Calculated properties

(101) surface of α-cristobalite SiO<sub>2</sub> bearing 2.4 trimethylsiloxy and 2.4 OH groups per nm², etch step (*O)Si(CH3)3 + HF(g) + NH3(g) → (*O)SiF(CH3)2 + CH4(g) + NH3(g) (HF replacing CH3, with NH3 as the proton's relay), 1.63 nm² surface cell
functional: transition-state theory on ωB97M-V//r²SCAN+rVV10 with a CCSD(T) cluster correction
remark: r2SCAN+rVV10 missed its lab check on barriers; a higher saddle may lie on the way
log10 of the first-order rate constant in s⁻¹ for reaction of the adsorbed reactant at 25 °C: -24.6
log10 of the first-order rate constant in s⁻¹ for reaction of the adsorbed reactant at 250 °C: -8.6
log10 of the first-order rate constant in s⁻¹ for reaction of the adsorbed reactant at 600 °C: -0.1

otherwise clean silicon (001)-2×1 surface with one germanium atom just beneath the site, reaction BH2* → BH* + H* (decomposition of an adsorbed fragment; the group's H moves to a surface Si atom that is three or more bonds from its site, and its B atom bonds to a surface Si atom that is two bonds from its site) at the two atoms of one dimer (Si-BH2 and Si-H), 2.36 nm² surface cell
functional: transition-state theory on HSE06-D3(BJ)//r²SCAN+rVV10
remark: r2SCAN+rVV10 missed its lab check on barriers; a spin crossing wasn't calculated; a structure isn't fully relaxed; the path was followed in a higher electronic state; the surface rearranged as it relaxed
log10(k/s⁻¹) at 400 °C: -1.7
log10(k/s⁻¹) at 600 °C: 1.9
log10(k/s⁻¹) at 800 °C: 4.1
log10(k/s⁻¹) at 1000 °C: 5.6

amorphous HfO<sub>2</sub> surface bearing 6.7 OH groups per nm², reaction O-H* + MoO2Cl2 → O-MoO2Cl* + HCl (first ligand exchange), 1.19 nm² surface cell
functional: transition-state theory on rev-vdW-DF2//r²SCAN+rVV10
remark: r2SCAN+rVV10 missed its lab check on barriers; one patch of a glass that a learned potential made; the products lie above the transition state; the saddle may be that of another motion
log₁₀ of the first-order rate constant for reaction from the adsorbed state, in s⁻¹, at 100 °C: 4.4
log₁₀ of the first-order rate constant for reaction from the adsorbed state, in s⁻¹, at 200 °C: 6.7
log₁₀ of the first-order rate constant for reaction from the adsorbed state, in s⁻¹, at 300 °C: 8.2
log₁₀ of the first-order rate constant for reaction from the adsorbed state, in s⁻¹, at 400 °C: 9.2

(0001)-oriented β-Si<sub>3</sub>N<sub>4</sub> covered by NH<sub>2</sub> and NH species at respective areal densities of 6.0 and 6.0 per nm², etch step (*N)2(*NH)TiF + HF(g) + H2O(g) → (*N)2TiF2···*NH2 + H2O(g) (HF adding across the Ti-N back bond (to *NH), with H2O as the proton's relay; Ti in place of the reacting Si atom), 1.50 nm² surface cell
functional: transition-state theory on HSE06-D3(BJ)//r²SCAN+rVV10
remark: r2SCAN+rVV10 missed its lab check on barriers; a lower path may exist
base-10 logarithm of the first-order rate constant in s⁻¹ for reaction of the adsorbed reactant at 25 °C: -1.6
base-10 logarithm of the first-order rate constant in s⁻¹ for reaction of the adsorbed reactant at 250 °C: 4.4
base-10 logarithm of the first-order rate constant in s⁻¹ for reaction of the adsorbed reactant at 600 °C: 7.6

Si(100)-2×1 covered by OH and H (one each per dimer), same-side OH arrangement along the dimer row, reaction O-H* + O-MoO2Cl* → (O)2MoO2* + HCl (later ligand exchange; following O-H* + MoO2Cl2 → O-MoO2Cl* + HCl; the grafted Mo is bonded to one O of the surface), 1.18 nm² surface cell
functional: transition-state theory on ωB97M-V//r²SCAN+rVV10
remark: r2SCAN+rVV10 missed its lab check on barriers
log10(k/s⁻¹) at 100 °C: 0.9
log10(k/s⁻¹) at 200 °C: 3.2
log10(k/s⁻¹) at 300 °C: 4.7
log10(k/s⁻¹) at 400 °C: 5.8

H-covered Si(001)-2×1 with one Ga atom in place of the first atom's dimer partner, reaction H* + H* → H2(g) (recombinative desorption) at neighbouring atoms of two dimers in one row (Si-H and Si-H), hydrogen-free gallium atom, 2.36 nm² lateral cell
functional: transition-state theory on r²SCAN+rVV10
remark: this method missed its lab check on barriers
log10(k/s⁻¹) at 400 °C: -2.7
log10(k/s⁻¹) at 600 °C: 1.2
log10(k/s⁻¹) at 800 °C: 3.7
log10(k/s⁻¹) at 1000 °C: 5.4

H-terminated Ge(111) (one H per surface Ge atom), etch step (*Ge)GeI3 → *GeI + GeI2(g) (GeI2 leaving), 1.25 nm² surface cell
functional: transition-state theory on RPBE//r²SCAN+rVV10
remark: r2SCAN+rVV10 missed its lab check on barriers
log10 of the barrier-crossing rate constant in s⁻¹ at 25 °C: 0.7
log10 of the barrier-crossing rate constant in s⁻¹ at 250 °C: 5.9
log10 of the barrier-crossing rate constant in s⁻¹ at 600 °C: 8.7

hydroxyl-terminated α-Al<sub>2</sub>O<sub>3</sub>(0001), 15.3 bridging OH per nm², reaction O-H* + O-BCl2* → (O)2BCl* + HCl (later ligand exchange; following O-H* + BCl3 → O-BCl2* + HCl; the grafted B is bonded to one O of the surface), 1.37 nm² surface cell
functional: transition-state theory on r²SCAN+rVV10
remark: this method missed its lab check on barriers
log10(k/s⁻¹) at 100 °C: 6.4
log10(k/s⁻¹) at 200 °C: 7.7
log10(k/s⁻¹) at 300 °C: 8.5
log10(k/s⁻¹) at 400 °C: 9.1

HfF<sub>4</sub>(100) surface, ligand transfer F* + Al(CH3)3 → CH3* + AlF(CH3)2, which hands CH3 to a top Hf atom (originally bonded to 6 F), 1.52 nm² surface cell
functional: transition-state theory on ωB97M-V//r²SCAN+rVV10
remark: r2SCAN+rVV10 missed its lab check on barriers; a higher saddle may lie on the way; the products lie above the transition state
log10 of the first-order rate constant in s⁻¹ for reaction of the adsorbed reactant at 150 °C: 11.6
log10 of the first-order rate constant in s⁻¹ for reaction of the adsorbed reactant at 250 °C: 11.8
log10 of the first-order rate constant in s⁻¹ for reaction of the adsorbed reactant at 350 °C: 12.0

Ru(0001) with 4.0 F/nm² on the terrace, etch step *RuF3 + *F → RuF4(g) (the Ru is an adatom, and takes F from the terrace), 1.01 nm² surface cell
functional: transition-state theory on RPBE//r²SCAN+rVV10
remark: not checked against measurements; a higher saddle may lie on the way; a structure isn't fully relaxed; its electronic state is in doubt; the products lie above the transition state
log10(k/s⁻¹) for barrier crossing at 25 °C: 2.2
log10(k/s⁻¹) for barrier crossing at 250 °C: 6.6
log10(k/s⁻¹) for barrier crossing at 600 °C: 9.0

otherwise unpassivated GaN(10-10) surface, reaction OH* → O* + H* (decomposition of an adsorbed fragment; the group's H moves to a surface N atom that is three or more bonds from its site, and its O atom bonds to a surface Ga atom that is two bonds from its site) at two bonded surface atoms (Ga-OH and N-H), 1.32 nm² surface cell
functional: transition-state theory on rev-vdW-DF2//r²SCAN+rVV10
remark: r2SCAN+rVV10 missed its lab check on barriers
log10(k/s⁻¹) at 700 °C: 5.6
log10(k/s⁻¹) at 900 °C: 6.8
log10(k/s⁻¹) at 1100 °C: 7.5

clean Si(001)-(2×1) surface, ε<sub>xx</sub> = ε<sub>yy</sub> = −3.0%, reaction N (adatom) + Si (top layer) → N (top layer) + Si (adatom) (an adatom's exchange into the top layer), 2.22 nm² surface cell
functional: transition-state theory on HSE06-D3(BJ)//r²SCAN+rVV10
remark: not checked against measurements
log10(k/s⁻¹) at 400 °C: 5.1
log10(k/s⁻¹) at 600 °C: 6.9
log10(k/s⁻¹) at 800 °C: 8.0
log10(k/s⁻¹) at 1000 °C: 8.8

clean (11-20)-oriented GaN surface, reaction Mg (adatom) + Ga (top layer) → Mg (top layer) + Ga (adatom) (an adatom's exchange into the top layer), 1.14 nm² surface cell
functional: transition-state theory on ωB97M-V//r²SCAN+rVV10
remark: not checked against measurements
log10(k/s⁻¹) at 700 °C: 9.4
log10(k/s⁻¹) at 900 °C: 10.0
log10(k/s⁻¹) at 1100 °C: 10.4

H-covered 4H-SiC(0001) with bilayer steps, apart from the reacting sites, reaction SiH3* + H* → SiH2* + H2(g) (elimination from an adsorbed fragment; the group's H leaves with the other site's H, and its Si atom bonds to that site) at two neighbouring atoms of a step's edge (C-SiH3 and C-H), 2.62 nm² surface cell
functional: transition-state theory on HSE06-D3(BJ)//r²SCAN+rVV10
remark: not checked against measurements
lg(k/s⁻¹), path start → TS, at 1100 °C: 1.2
lg(k/s⁻¹), path start → TS, at 1350 °C: 3.2
lg(k/s⁻¹), path start → TS, at 1600 °C: 4.6

otherwise H-covered Si0.75Ge0.25(001)-2×1, strained to the lattice of Si (−1.0%), reaction Si2H6(g) → SiH3* + SiH3* (dissociative adsorption; SiH3 goes to the Si atom and SiH3 to the Ge atom) at the two atoms of one dimer (bare Si and bare Ge), 2.36 nm² cell
functional: transition-state theory on r²SCAN+rVV10
remark: this method missed its lab check on barriers; one random arrangement of the alloy
log₁₀ of the first-order rate constant for reaction from the adsorbed state, in s⁻¹, at 800 °C: 9.6
log₁₀ of the first-order rate constant for reaction from the adsorbed state, in s⁻¹, at 1000 °C: 10.1

clean Si(001)-2×1 terminated by a monolayer of Ge, reaction P (second layer) + Ge (top layer) → P (top layer) + Ge (second layer) (direct exchange between the top two layers; the two bonded atoms swap places directly, with no adatom or vacancy to help), 2.36 nm² surface cell
functional: transition-state theory on rev-vdW-DF2//r²SCAN+rVV10
remark: not checked against measurements
log10(k/s⁻¹) at 400 °C: 0.9
log10(k/s⁻¹) at 600 °C: 3.7
log10(k/s⁻¹) at 800 °C: 5.5
log10(k/s⁻¹) at 1000 °C: 6.7